- Ti4Fe2AlC5 in P6_3/mmc: DFT (r2SCAN) density 5.21 g/cm³, energy above competing phases 90 meV/atom, cohesive energy 6.43 eV/atom, states at Fermi level 0.23 per eV per atom
- PtAl4Ge5 in Cmcm: DFT (r2SCAN) density 5.33 g/cm³, energy above competing phases 20 meV/atom, cohesive energy 4.23 eV/atom, states at Fermi level 0.22 per eV per atom
- digold sulfide in Pn-3m: r2SCAN+rVV10 density 9.77 g/cm³, cohesive energy 3.60 eV/atom [expt.: density 11 g/cm³ (cubic, 298 K)]
- Ti6Ge in Cmcm: DFT (r2SCAN) density 5.16 g/cm³, energy above competing phases 43 meV/atom, cohesive energy 4.81 eV/atom, states at Fermi level 0.58 per eV per atom